Simulation summary

r2SCAN gives an O atom (bonded to 2 Ga and 1 Zn; 2.69 Å from the defect) at interstitial H (charge -1; as H on metal; nearest metals Ga at 1.6 Å, Zn at 2.0 Å, Ga at 2.8 Å, In at 3.0 Å and Ga at 3.3 Å) in InGaZnO4 (amorphous) (remark: such values missed their lab check; a learned potential made the glass; usually not the lowest form at this charge; includes a lasting rearrangement of the glass) an oxygen-17 quadrupolar coupling C_Q of 5.35 MHz and a quadrupolar asymmetry of 0.26.